crystal & space group & case & method & remark & result \\
\hline
oxygen interstitial close to the amorphous La$_{2}$O$_{3}$/amorphous SiO$_{2}$ interface & - & z = 3.3 Å into a-La$_{2}$O$_{3}$ (z = 0 at interface 1), bonding neighbors: q = 0, 3 La + 1 O, and q = -2, 4 La & HSE06 hybrid DFT & one site in one model; a metastable level; the defect moves or rebonds away from this site; this method missed its lab check; includes rebonding & total mass-weighted displacement, 0/-1 21.1 amu^½ Å \\
hydroxylated bixbyite In2O3(111), with 3.4 bridging OH per nm² & - & reaction O-InMe2* + O3 → O-InMe(CH2-OOOH)* (oxidant's insertion; following O-H* + InMe3 → O-InMe2* + CH4; the grafted In is bonded to one O and one OH of the surface), 1.78 nm² cell & r2SCAN+rVV10 & - & ΔE$_{ZPE}$ of the intrinsic activation barrier (adsorbed state → TS) -0.20 eV; ZPE correction to the transition state energy, referenced to the separated reactants -0.13 eV; zero-point vibrational energy (ZPVE) correction to the adsorption energy of the reactant before it reacts 0.07 eV; zero-point energy correction to the reaction energy from the separated reactants to the product 0.14 eV \\
Ga-Zn-O in the amorphous phase (Ga:Zn at. ratio 2:1) & - & Ga atom (with a share of the trapped electrons; neighbours O at 1.83, 1.83 and 2.00 Å; nearest metal Ga at 2.42 Å; 1.48 Å from the defect) at an O vacancy with one H 3.6 Å away (charge -1; as H on metal; the missing O was bonded to 2 Ga and 1 Zn; the metals nearest to the vacant site are Ga at 1.5 Å, Ga at 1.6 Å, Zn at 2.1 Å, Ga at 3.2 Å and Ga at 3.2 Å) & HSE06 ΔSCF on r2SCAN geometries & not checked against measurements; a learned potential made the glass; metals trap two of the electrons; includes a lasting rearrangement of the glass; without the cell's charged background, about 0.2 eV higher per unit of positive charge & Ga 2p binding energy relative to the average for gallium in the defect-free film -0.90 eV \\
a single Co adatom on Al(111) with Cu in a quarter of its top layer & - & - & transition-state theory on RPBE & not checked against measurements; the adatom is metastable, as it's lower once it enters or rearranges the surface; functionals disagree on its spin; the added element's arrangement is assumed; the prefactor is assumed, and may be tenfold off & adatom-surface atom exchange rate per path at 25 °C 1.9e+08 s⁻¹; adatom-surface atom exchange rate per path at 100 °C 1.9e+09 s⁻¹; adatom-surface atom exchange rate per path at 250 °C 2.9e+10 s⁻¹; adatom-surface atom exchange rate per path at 400 °C 1.4e+11 s⁻¹ \\
β-Si$_{3}$N$_{4}$(10$\bar{1}$0) with 1.5 HBr/nm² adsorbed on the bare surface & - & periodic surface cell, 1.32 nm² in area & r2SCAN+rVV10 & a rebuilt layer, which a real surface needn't reach; from a provisional projection & average H–N ICOHP of added H bonded to 1 N -8.60 eV; ICOBI bond index of the H–N bonds, averaged over added H with N coordination number 1 0.81 \\
reaction Cu(hfac)(vtms)* → Cu(CF3C(O)CC(CF3)O)(vtms)* + H* on Al-terminated θ-CuAl2(001) precovered with 5.5 C2H5 per nm² & - & 1.83 nm² cell, hfac: hexafluoroacetylacetonate, vtms: vinyltrimethylsilane, SiC5H12 & harmonic transition-state theory on RPBE//rev-vdW-DF2 & the surface itself rearranges; it may split as it lands; the layer rearranges into a higher form than its reference, and a lower one may exist; may be too fast, as any rise to the separated fragments isn't counted; the reactant is unbound in this method, so this means little & log10 k$_{fwd}$ (s⁻¹) at 200 °C -52.9; log10 k$_{fwd}$ (s⁻¹) at 300 °C -41.8; log10 k$_{fwd}$ (s⁻¹) at 400 °C -34.0 \\
a-In–Ga–Zn–O with cation ratio In:Ga:Zn = 1:1:4 & - & Zn atom (bonded to 3 O; to 4 O without the defect; 1.66 Å from the defect) at an O vacancy (charge 0; the missing O was bonded to 4 Zn; nearest metals Zn at 1.6 Å, Zn at 1.7 Å, Zn at 1.8 Å, Zn at 1.8 Å and Ga at 3.5 Å) & r2SCAN meta-GGA & not checked against measurements; a learned potential made the glass; with the core hole its sign may differ & initial-state contribution to the Zn 1s binding energy shift from the average over Zn atoms in the defect-free film 1.11 eV; initial-state Zn 1s core-level shift (CLS) from the same atom's binding energy in the pristine structure 1.08 eV \\
freestanding (101)-oriented monoclinic Hf$_{0.5}$Zr$_{0.5}$O$_{2}$ (P21/c) thin film with a thickness of 8 cation layers & - & alternating Hf/Zr layers, coverage of 2 H$_{2}$O per 41 Å² surface cell on each side & one-shot HSE06 on r2SCAN+rVV10 orbitals and geometries & not checked against measurements; sensitive to the arrangement of H; the k-mesh can miss a band edge & two-surface average ionization energy (IE) 7.89 eV; E$_{vac}$ − E$_{CBM}$ averaged over both faces 2.09 eV; calculated bandgap (counting any surface states) 5.8 eV \\
MoF$_{5}$* dissociation to MoF$_{4}$* + F* on C$_{2}$H$_{5}$/Mo(110) with 3.6 C$_{2}$H$_{5}$ species/nm² & - & slab area 1.12 × 10⁻¹⁴ cm² per cell & r2SCAN+rVV10//rev-vdW-DF2 & the same calculation in rev-vdW-DF2 missed its lab check on clean surfaces' barriers & E$_{TS}$ relative to the gas-phase reactant -4.56 eV \\
gaseous Fe(CO)3(NH3) & - & name: amminetricarbonyliron & binary-encounter-Bethe (BEB) theory on G0W0 levels//ωB97X-D3(BJ) & not checked against measurements & total ionisation cross section σ$_{ion}$ for 50 eV electrons 15.5 Å²; total ionisation cross section σ$_{ion}$ for 70 eV electrons 17.1 Å²; total ionisation cross section σ$_{ion}$ for 100 eV electrons 17.5 Å²; total ionisation cross section σ$_{ion}$ for 200 eV electrons 15.2 Å²; total ionisation cross section σ$_{ion}$ for 500 eV electrons 9.68 Å²; total ionisation cross section σ$_{ion}$ for 1000 eV electrons 6.08 Å² \\
orthorhombic-phase Hf$_{0.5}$Zr$_{0.5}$O$_{2}$ layer contacted on both sides by W(001), with oxygen added at 6.0 atoms nm⁻² & - & O atom (bonded to 1 W at 1.94 Å and 2 Zr at 2.13 to 2.18 Å; 3.2 Å from the defect's centre; 2.0 Å into the orthorhombic Hf0.5Zr0.5O2 from the electrode's outer plane that the polarization points towards) at interstitial N (in the electrode's outer plane that the polarization points towards) in a stack & r2SCAN ΔSCF & atoms' shifts narrowly missed their lab check; one small model of the interface; the stack has a lower, rebuilt form; atoms move off their sites; the oxide's binding energies are probably too high & O 1s CEBE (zero at E$_{F}$, scale calibrated to one measured line) 530.83 eV \\
wurtzite aluminium nitride & P6$_{3}$mc & ($\mathrm{Li_{Al}}$ + $\mathrm{Hf_{Al}}$) complex, charge +1, spin 1, about Cs symmetry, nucleus: Hf with 5 N at 1.99 to 2.82 Å, part of the defect, 4.43 Å from the atom with the most spin & DD-PBE0 on HSE06 geometries & - & local spin population from Voronoi analysis 0.003 electrons \\